* anatase-type ZrO$_2$, yttrium-for-zirconium substitution (Y$_\text{Zr}$), 1 out of 10: vdW-DF-C09 total spin moment per cell 1 Bohr magnetons, largest atomic spin magnetic moment 0.098 Bohr magnetons
* HfMoN$_2$ in P-6m2, no. 187, neutral vacant molybdenum site (Va$_\text{Mo}$), 32 atoms/cell: r2SCAN average nearest-neighbor outward relaxation at the defect site 0.184 angstrom, maximum host-atom displacement 0.328 angstrom
* Ni2MnAl in P4/mmm: r2SCAN average DOS within approximately ±0.4 eV of the Fermi level 0.344 states/eV per atom, electron spin polarization in an energy window around E$_F$ -17.63 %, largest atomic spin magnetic moment 3.611 Bohr magnetons
* ordered Cd$_{0.5}$Hg$_{0.5}$Cl$_2$ in C2/m, no. 12, 2D form, thickness of 2 layers: HSEsol calculated electronic band gap 3.8 eV
* wurtzite AlN(10-10) surface in P6$_3$mc, no. 186, 5.4 Å thin film: MS2 ionization energy 5.7 eV [observed: AlN (P63mc): ionisation energy = 9.5 eV (air-exposed epitaxial film, unchanged after sputter and anneal, synchrotron ARUPS)]
* Ti$_2$Mo$_2$CN in I-4m2, no. 119: PBE c$_{33}$ 220.5 GPa, c$_{44}$ 84.50 GPa
* ordered Sn$_{0.5}$Si$_{0.5}$O$_2$ in P2$_1$, no. 4, gallium-for-tin substitution (Ga$_\text{Sn}$), 1 out of 4: revTPSS total spin moment per cell 1 Bohr magnetons, largest atomic spin magnetic moment 0.414 Bohr magnetons
* MgAgAs-type ScAuSn(110) surface, 9.2 Å thin film: HSE06 calculated electronic band gap 0.2 eV
* TiCuAl$_3$(11-20) surface in P3m1, no. 156, 6.2 Å thin film: PET-OMat-S (machine-learned potential) surface energy per unit area 1.3 J m-2
* GaAl2P3 in P3m1: PET-OMat-S+D3(BJ) (machine-learned potential) c$_{44}$ 42.88 GPa
* Na2Re2AsP in P4mm, neutral Re-on-Na antisite (next to 4 As, 4 Na, 1 P and 4 Re), under +3% of biaxial strain in the (001) plane, 24-atom cell: PBE average DOS within approximately ±0.4 eV of the Fermi level 0.589 states/eV per atom
* ZnIn$_6$GeN$_8$ in P3m1, no. 156, neutral vacant nitrogen site (Va$_\text{N}$) (site 2 of 4), 32 atoms/cell: PBE maximum host-atom displacement 0.050 angstrom
* ordered ZnS$_{0.5}$Se$_{0.5}$ in Cm, no. 8: PBEsol length of lattice vector a 12.88 angstrom, b-axis length 3.885 angstrom, cell parameter along the c axis 6.730 angstrom, crystallographic density D$_x$ 4.844 g cm⁻³, mean NN distance 2.349 angstrom, lattice angle β of the conventional cell 100.1 deg
* ThPd$_2$Si$_2$(100) surface in I4/mmm, no. 139, 10.4 Å thin film: PBEsol surface energy per unit area 1.9 J m-2
* InAs(001) surface in Pa-3, no. 205, 11.3 Å thin film: PBEsol E$_{vac}$ − E$_{CBM}$ 4.4 eV [observed: InAs (phase not stated): electron affinity = 4.9 eV (vacuum-cleaved surface)]
* CoNi$_3$B$_2$(110) surface in Fmm2, no. 42, 7.3 Å thin film: PBE net spin moment 0.2 Bohr magnetons per atom
* CrNbO4 in I-4m2, (100) surface, 5.8 Å film: r2SCAN mean NN distance 1.893 angstrom, slab thickness between the outermost nuclei 4.458 angstrom, minimum nearest-neighbour distance 1.803 angstrom
* BaSrZrSnO6 in F-43m: MACE-MPA-0 (machine-learned potential) (remark: doubtful: the cell and its end members may not have kept one structure) enthalpy of mixing ΔH$_{mix}$ from the Fm-3m end members Ba$_2$ZrSnO$_6$ and Sr$_2$ZrSnO$_6$ 4.012 meV/atom
* 2H-SiC, neutral lithium in an interstitial position (Li$_\text{i}$), 36 atoms/cell: PBE maximum host-atom displacement 0.102 angstrom
* ordered AlP$_{0.75}$Sb$_{0.25}$ in P1, no. 1, germanium-for-phosphorus substitution (Ge$_\text{P}$) (site 2 of 3), 1 out of 12: PBE+D3(BJ) calculated widest gap in the density of states around E$_F$ 0.617 eV, calculated HOMO-LUMO energy gap ΔE$_{HL}$ 0.000 eV
* TaNbWSe4S2, sheet: PBEsol (remark: doubtful) E$_{vac}$ − E$_{CBM}$ 5.3 eV
* LiZnN in F-43m, no. 216, magnesium-for-lithium substitution (Mg$_\text{Li}$), 1 out of 16: PBE+D3(BJ) (remark: doubtful: it includes the strain energy of another functional's geometry) substitution energy 1.3 eV
* Al6As2PSb3 in P31m: PBEsol atomic volume 25 Å^3/atom
* tetrataenite (NiFe), (110) facet, 7.0 Å thin film: PBEsol mean NN distance 2.429 angstrom, slab thickness between the outermost nuclei 5.206 angstrom, minimum nearest-neighbour distance 2.420 angstrom
* ordered In$_{0.5}$Ga$_{0.5}$As in P1, no. 1, neutral hydrogen in an interstitial position (H$_\text{i}$), 24-atom supercell, elemental reference states: MACE-MPA-0 (machine-learned potential) formation energy 1.1 eV
* Na$_6$SiTe(11-20) surface in P-6m2, no. 187, 8.0 Å thin film: LDA average DOS within approximately ±0.2 eV of the Fermi level 0.449 states/eV per atom
* ordered In$_{0.8}$Al$_{0.2}$P$_{0.6}$As$_{0.4}$(010) surface in Cm, no. 8, 4.2 Å thin film: HSE06@PBE calculated min. direct gap 2.351 eV
* SnCuO$_2$ in P4mm, no. 99: r2SCAN (remark: doubtful) average DOS within approximately ±0.4 eV of the Fermi level 0.371 states/eV per atom
* 15R-ZnS: PET-OMAD-S (machine-learned potential) formation enthalpy -0.8 eV atom⁻¹ [observed: ZnS (phase not stated): formation enthalpy = -201 kJ/mol, or -1.04 eV/atom (298 K)]
* ordered Cd$_{0.5}$Zn$_{0.5}$S in P3m1, no. 156, neutral cadmium on the zinc site (Cd$_\text{Zn}$) (site 2 of 2), 32 atoms/cell: HSE06@PBE calculated widest gap in the density of states around E$_F$ 2.398 eV, calculated HOMO-LUMO energy gap ΔE$_{HL}$ 2.398 eV
* Sn$_2$PbSi(010) surface in P2$_1$/m, no. 11, 6.7 Å thin film: PBEsol vacuum work function 4.5 eV
* ordered Sn$_{0.5}$Si$_{0.5}$STe$_{0.25}$Se$_{0.75}$, 2D form: vdW-DF-C09 (remark: doubtful: it includes the strain energy of another functional's geometry) alloy formation energy referenced to the corresponding SnSiS$_2$Se$_2$ and SnSiS$_2$Te$_2$ sheets 5.139 meV/atom